Calculated properties

1. otherwise clean Si(001)-2×1 with an in-plane strain of −1.5%, reaction SiH3* → SiH2* + H* (decomposition of an adsorbed fragment; the group's H moves to a surface Si atom that is three or more bonds from its site, and its Si atom bonds to a surface Si atom that is two bonds from its site) at the two atoms of one dimer (Si-SiH3 and Si-H), periodic surface cell, 2.29 nm²: transition-state theory on r²SCAN+rVV10 (remark: this method missed its lab check on barriers; a bare dimer is flat rather than buckled in some state; a spin crossing wasn't calculated; its electronic state is in doubt) log10 of the rate constant of crossing the barrier in s⁻¹ (400 °C) 5.9, log10 of the rate constant of crossing the barrier in s⁻¹ (600 °C) 7.4, log10 of the rate constant of crossing the barrier in s⁻¹ (800 °C) 8.4, log10 of the rate constant of crossing the barrier in s⁻¹ (1000 °C) 9.1
2. near-interface Ge dangling bond (back bonds: 2 Ge, 1 O) in HfO2 on Ge(001), 0.4 Å into the Ge from interface 2, the lower (001) face of Ge against HfO2, total charge 0, reaction: Ge-H + HF → Ge-F + H2: r²SCAN+rVV10 (remark: one path at one site in one model; an end point may not be fully relaxed; may include a change elsewhere in the stack; not checked against measurements) reaction energy from separated reactants to separated products -0.20 eV
3. amorphous phase of In-Ga-Zn-O with 2:1:3 cation stoichiometry, O atom (bonded to 3 In and 1 Zn at 1.91 to 2.22 Å), non-defective cell, melt-quench realization 4: LAK on r²SCAN geometries (remark: such values missed their lab check; a learned potential made the glass) quadrupole coupling C_Q of ¹⁷O 1.83 MHz
4. amorphous SiO2 bearing OH, reconstructed and then loaded with 4.1 HF per square nanometre, recoil ejection of H2O from the surface, single trajectory, 1.048 eV kick to the whole H2O along the outward normal, not covalently bound, H topmost, 1.45 nm² surface cell at 0 K: r²SCAN molecular dynamics (remark: may be off, as the trajectory didn't conserve energy well; a learned potential made the glass) rise of the H2O (at 143.8 fs) 3.50 Å
5. amorphous phase of In-Ga-Zn-O with 5:1:6 cation stoichiometry, O atom (bonded to 1 In, 1 Ga and 2 Zn; 2.63 Å from the defect) at an O vacancy (charge 0; the missing O was bonded to 1 In, 1 Ga and 2 Zn; nearest metals Ga at 1.4 Å, Zn at 1.6 Å, Zn at 1.7 Å, In at 2.7 Å and Zn at 3.3 Å): LAK on r²SCAN geometries (remark: such values missed their lab check; a learned potential made the glass) quadrupole coupling C_Q of ¹⁷O -2.45 MHz
6. low-density amorphous InGaZnO4 (5.24 g/cm³) with one O atom replaced by Cl, at the oxygen site bound to zinc at 2.02 and 2.04 Å and to indium at 2.22 and 2.23 Å prior to defect formation: DD-PBE0 (remark: a learned potential made the glass; not checked against measurements; one site in one model) Fermi level, counted upwards from the conduction band minimum, at which the ion takes two electrons and parts into a neutral O vacancy and a distant ion (charge +1) 0.12 eV
7. reaction Ir(CH2CHCH2)(CO)3(g) + 1/3 NH3(g) → Ir(s) + 3/2 C2H2(g) + 3 CO(g) + 3/2 H2(g) + 1/6 N2(g): RPBE//rev-vdW-DF2 (remark: this method missed its lab check, putting depositions too far uphill) electronic reaction energy 5.30 eV, reaction free energy with each gas at 1 bar (200 °C) 1.53 eV, reaction free energy with each gas at 1 bar (300 °C) 0.86 eV, reaction free energy with each gas at 1 bar (400 °C) 0.20 eV
8. Cu-for-W substitution at the coincidence interface of Si-terminated 3C-SiC(111) on tetragonal WSi2(110), substitutional at the W site under greatest compression, 0.71 nm² per solute, 4:9 supercell matching, rotation 0.2°, in-plane strain in SiC of -1.7% and -2.5%: r2SCAN (remark: not checked against measurements; an idealized interface, with no sites tried inside the SiC) segregation energy from a substitutional site in bulk WSi2 (negative if bound) -1.23 eV
9. amorphous phase of In-Ga-Zn-O with 1:3:2 cation stoichiometry, O atom (bonded to 1 Ga and 2 Zn; 3.18 Å from the defect) at an O vacancy with one H 3.8 Å away (charge -1; as H on metal; the missing O was bonded to 3 Ga; the metals nearest to the vacant site are Ga at 1.4 Å, In at 2.1 Å, Zn at 2.4 Å, Ga at 3.3 Å and Ga at 3.4 Å): r2SCAN (remark: not checked against measurements; a learned potential made the glass; metals trap two of the electrons, and in HSE06 such forms are almost never as stable as charge +1; without the cell's charged background, about 0.2 eV higher per unit of positive charge; with the core hole its sign may differ) initial-state O 1s binding-energy shift (relative to its element's mean in the defect-free film) -0.09 eV, initial-state O 1s binding-energy shift (relative to the same atom without the defect) 0.14 eV
10. regular Hf atom (as a self-trapping site) near the interface of HfO2/SiO2 on Si(110), second SiO2/HfO2 interface (3), 0.5 Å into the amorphous SiO2, at a site bonded to 5 O: TASK (remark: one site in one model; shallow levels aren't counted) stable charge across the gap of Si 0.00 e
11. gaseous GeOBr2, name: dibromooxogermanium: G0W0@ωB97X-D3(BJ)//ωB97X-D3(BJ) (remark: not checked against measurements) binding energy of occupied level 10 (counted from the highest, with levels of like energy grouped) 25.2 eV, binding energy of occupied level 11 (counted from the highest, with levels of like energy grouped) 25.7 eV, binding energy of occupied level 12 (counted from the highest, with levels of like energy grouped) 28.4 eV
12. wurtzite GaN [P63mc], F on N's site next to In on Ga's site, charge +1, spin 1/2, about Cs symmetry: r²SCAN on HSE06 geometries (remark: this charge is never the stable one) net spin on all the F atoms 0.13 electrons, net spin on all the Ga atoms 0.15 electrons, net spin on all the In atoms 0.31 electrons, net spin on all the N atoms 0.41 electrons